First-principles data

Cu₃Ru₆Sb₈ [#164] / r2SCAN meta-GGA / shear modulus of elasticity 78.1 GPa / modulus of elasticity 198 GPa / lateral contraction ratio ν 0.27 / mass density 9.26 g/cm^3 / K 141 GPa / universal anisotropic index 0.03
Ca₂BaS₃ [#164] / r2SCAN+rVV10 / shear modulus of elasticity 35.5 GPa / modulus of elasticity 87.9 GPa / lateral contraction ratio ν 0.24 / mass density 3.36 g/cm^3 / K 56.0 GPa / universal anisotropic index 0.50
RhCo₃Hf₄ [#166] / r2SCAN meta-GGA / shear modulus of elasticity 79.0 GPa / modulus of elasticity 204 GPa / lateral contraction ratio ν 0.29 / mass density 12.6 g/cm^3 / K 161 GPa / universal anisotropic index 0.00
Zn₂Ba₂Si [#12] / r2SCAN meta-GGA / shear modulus of elasticity 18.7 GPa / modulus of elasticity 46.7 GPa / lateral contraction ratio ν 0.25 / mass density 4.72 g/cm^3 / K 30.9 GPa / universal anisotropic index 0.27
Cu₂Pd₆La₃ [#229] / r2SCAN meta-GGA / shear modulus of elasticity 33.5 GPa / modulus of elasticity 89.6 GPa / lateral contraction ratio ν 0.34 / mass density 8.91 g/cm^3 / K 90.8 GPa / universal anisotropic index 0.73
D022 hafnium trialuminide / r2SCAN meta-GGA / shear modulus of elasticity 93.7 GPa / modulus of elasticity 221 GPa / lateral contraction ratio ν 0.18 / mass density 6.33 g/cm^3 / K 114 GPa / universal anisotropic index 0.48
SnGa₂Ir [#63] / r2SCAN meta-GGA / shear modulus of elasticity 46.8 GPa / modulus of elasticity 125 GPa / lateral contraction ratio ν 0.33 / mass density 10.5 g/cm^3 / K 122 GPa / universal anisotropic index 0.99
Zr₄C₃N [#166] / r2SCAN meta-GGA / shear modulus of elasticity 181 GPa / modulus of elasticity 432 GPa / lateral contraction ratio ν 0.20 / mass density 6.70 g/cm^3 / K 237 GPa / universal anisotropic index 0.00
La₆N₂Se₃S [#12] / r2SCAN meta-GGA / shear modulus of elasticity 46.0 GPa / modulus of elasticity 117 GPa / lateral contraction ratio ν 0.28 / mass density 6.41 g/cm^3 / K 87.0 GPa / universal anisotropic index 0.76
Mo₄UCaO₁₆ [#13] / r2SCAN meta-GGA / shear modulus of elasticity 37.4 GPa / modulus of elasticity 97.6 GPa / lateral contraction ratio ν 0.30 / mass density 4.84 g/cm^3 / K 77.2 GPa / universal anisotropic index 2.1
MoV₄S₈ [#194] / r2SCAN meta-GGA / shear modulus of elasticity 64.8 GPa / modulus of elasticity 152 GPa / lateral contraction ratio ν 0.17 / mass density 4.28 g/cm^3 / K 77.9 GPa / universal anisotropic index 0.04
V₂TiGaO₆ [#146] / r2SCAN+U / shear modulus of elasticity 74.3 GPa / modulus of elasticity 199 GPa / lateral contraction ratio ν 0.34 / mass density 5.13 g/cm^3 / K 208 GPa / universal anisotropic index 0.36
Pt4InSn12 [Im-3] / r2SCAN meta-GGA / shear modulus of elasticity 16.5 GPa / modulus of elasticity 46.3 GPa / lateral contraction ratio ν 0.40 / mass density 9.00 g/cm^3 / K 81.2 GPa / universal anisotropic index 2.1
Ir₂Sc₂O₇ [#227] / r2SCAN meta-GGA / shear modulus of elasticity 98.8 GPa / modulus of elasticity 259 GPa / lateral contraction ratio ν 0.31 / mass density 8.14 g/cm^3 / K 228 GPa / universal anisotropic index 0.14
SnCr₃Cu₂S₈ [#166] / r2SCAN meta-GGA / shear modulus of elasticity 39.5 GPa / modulus of elasticity 104 GPa / lateral contraction ratio ν 0.31 / mass density 4.34 g/cm^3 / K 91.0 GPa / universal anisotropic index 0.03
Zn₂Pt₃Mg₃ [#71] / r2SCAN meta-GGA / shear modulus of elasticity 56.4 GPa / modulus of elasticity 147 GPa / lateral contraction ratio ν 0.31 / mass density 10.8 g/cm^3 / K 127 GPa / universal anisotropic index 1.1